Computed values

Compound & Space group & System & measured & Functional & Remark & Result \\
\hline
orthorhombic zinc germanium dinitride & No. 33 & (100) slab, 13.6 Å thick layer & - & PBE & doubtful: it includes the strain energy of another functional's geometry & E_surf 1.77 J/m² \\
Ag & R-3m & (11-20) surface, 5.7 Å film & Ag (phase not stated): work function 4.26 eV (relatively uncertain value, photoemission) & r2SCAN & - & workfunction 4.10 eV \\
MnP-type tungsten monophosphide & - & (001) slab, 6.2 Å thick layer & - & vdW-DF-cx & doubtful: it includes the strain energy of another functional's geometry & E_surf 2.69 J/m² \\
InAl2P3 & No. 156 & (11-20) slab, 4.0 Å thick layer & - & PBEsol & - & E_surf 0.70 J/m² \\
Na2Mn2AsSb & P4mm & Ge substituting for As, 1 in 4 & - & PBEsol & doubtful & cell spin magnetic moment 0.166 Bohr magnetons; largest single-site spin moment (m_max) 3.388 Bohr magnetons \\
V2MoRu & No. 225 & - & - & PBEsol & - & volume 13.5 Å³ per atom \\
Co3NiCu & No. 44 & - & - & PBE & - & volume 11.1 Å³ per atom \\
perovskite lanthanum lutetium oxide & - & (001) slab, 11.6 Å thick layer & - & PBE & - & electron affinity χ 1.90 eV \\
ordered In0.5Ga0.5Se & - & Cd_In in a sheet, 1 out of 9 & - & HSE06 & doubtful & cell spin magnetic moment 1 Bohr magnetons \\
MoSi2C3 & P3m1 & - & - & revPBE & - & density of states within about 0.4 eV of the Fermi energy 0.277 states/eV per atom \\
α-quartz silicon(IV) oxide & - & (0001) slab, 7.3 Å thick layer & SiO2 (amorphous): electron affinity 0.9 eV (300 K, approximate) & PBEsol+D3 & - & electron affinity χ 4.87 eV \\
Nb2TiVO8 & No. 8 & - & - & rev-vdW-DF2 & - & magnetic moment per atom 0.19 Bohr magnetons per atom \\